DFT results

When gaseous SBr⁺ (triplet, cation of: sulfur monobromide) is calculated with ωB97X-D3(BJ), the S–Br distance is 2.015 Å.